Calculated properties

With optB88-vdW, we obtain for the (110) surface of Cr5Ir (P4/mmm) (4.0 Å film) a D(E) averaged from about 0.2 eV below to about 0.2 eV above EF of 1.163 states/eV per atom and a largest atomic spin magnetic moment of 0.006 μB. With DFT-r2SCAN, we obtain for Mg5ZnO6 (P-4m2) a formation enthalpy of -2.6 eV/atom. With SCAN+rVV10, we obtain for a (110)-oriented surface of Al2SiS (I-42d, tetragonal) (11.7 Å film) an EA of 4.4 eV. With vdW-DF2, we obtain for a Cr substitutional on Cu in L10 AuCu (1 in 16) (remark: doubtful: it includes the strain energy of another functional's geometry) a substitutional energy of 0.4 eV. With DFT-HSE06, we obtain for Ge substituting for In (site 1 of 5) in In5GaPSb5 (Cm) (1 in 15) (remark: doubtful) a substitutional energy of 1.2 eV. With DFT-PBEsol, we obtain for a (010)-oriented surface of In3BAs2Sb2 (Cm, monoclinic) (6.3 Å film) (remark: doubtful: the gap is so narrow that the bands may be crossed or inverted) a computed minimum direct band gap of 0.235 eV. With DFT-HSE06, we obtain for a slab cut parallel to the (110) plane of Sr4Mg3Zn2 (about 8 Å thick (on the ordered crystal's own axes), with In for the outermost Zn) a computed bandgap energy of 0.0 eV. Calculations on a Be substitutional on Si in chalcopyrite zinc silicon diarsenide (1 in 8) with BEEF-vdW (remark: doubtful: it includes the strain energy of another functional's geometry) yield a substitutional energy of 0.9 eV. Calculations on a (100)-oriented surface of Y2Pd2In (P4/mbm, tetragonal) (3.8 Å film) with DFT-HSE06 yield a D(E) averaged from about 0.2 eV below to about 0.2 eV above EF of 0.634 states/eV per atom. Calculations on a neutral Pd monovacancy in Ca2Pd3Ag (P6_3/mmc, hexagonal) (36-atom cell, from the pure elements) with DFT-HSE06 (remark: doubtful: it includes the strain energy of another functional's geometry) yield a defect formation enthalpy ΔHf of 1.9 eV. With AM05, we obtain for a Ti substitutional on Zr in Zr2Pd9Ge (P4/mmm, tetragonal) (1 in 4) (remark: doubtful: it includes the strain energy of another functional's geometry) a substitutional energy of 0.8 eV. With DFT-HSE06, we obtain for neutral Ni on the Cu site in Ru2NiCu (P2/m, monoclinic) (32-atom cell, from the pure elements) (remark: doubtful: it includes the strain energy of another functional's geometry) a defect formation enthalpy ΔHf of -0.3 eV. Calculations on MgZrPtPd (F-43m, cubic) with DFT-PBEsol yield a bulk modulus B0 of 151 GPa. With DD-RSH-CAM, we obtain for MgVO3 (Cmcm, orthorhombic) a computed widest DOS gap near the Fermi level EF of 7.345 eV, a computed energy of the lowest unoccupied state relative to the highest occupied state of 7.345 eV and a largest atomic spin magnetic moment of 0.822 μB. With DFT (LDA), we obtain for Mn3CoIr2Si6 (C2/m, monoclinic) a D(E) averaged from about 0.4 eV below to about 0.4 eV above EF of 0.386 states/eV per atom. With DFT-r2SCAN, we obtain for LuCuO3 (R-3c, rhombohedral) a crystal density of 9.136 g/cc, an average nearest-neighbor distance ⟨dNN⟩ of 1.988 Å, an a-axis lattice constant of 5.403 Å, a c-axis length of 12.36 Å and an average distance from Lu to its 9 nearest neighbors of 2.486 Å. With DFT-HSE06, we obtain for Zr5NiSb3 (P6_3/mcm, hexagonal) a D(E) averaged from about 0.4 eV below to about 0.4 eV above EF of 0.510 states/eV per atom. Calculations on neutral Sn on the Ge site (site 1 of 2) in HfSnGe2O8 (Imm2, orthorhombic) (36-atom cell, from the pure elements) with DFT-HSE06 (remark: doubtful: it includes the strain energy of another functional's geometry) yield a defect formation enthalpy ΔHf of -0.1 eV. With HSE06+D3, we obtain for Pt2S3Se (P2_1/m, monoclinic) a mean interlayer distance of 5.249 Å. With DFT-HSE06, we obtain for Al3In5O12 (Imm2) an average distance from In to its 5 nearest neighbors of 2.125 Å. With rev-vdW-DF2, we obtain for a Cl substitutional on Se (next to 3 W) in TaW3S4Se4 (Pmm2, orthorhombic) (1 in 8) a substitutional energy of 0.3 eV. Calculations on a neutral Ag vacancy in rock-salt AgBr (Fm-3m) (32-atom cell, Br-rich) with DFT-r2SCAN yield a defect formation enthalpy ΔHf of -0.5 eV. With DFT-HSE06, we obtain for a neutral Ta monovacancy (site 2 of 2) in Ta2MoAlN2 (P4/nmm, tetragonal) (48-atom cell) a D(E) averaged from about 0.4 eV below to about 0.4 eV above EF of 0.184 states/eV per atom. Calculations on Ag5Cu4 (P-3m1, trigonal) with DFT-HSE06 yield a D(E) averaged from about 0.2 eV below to about 0.2 eV above EF of 0.227 states/eV per atom.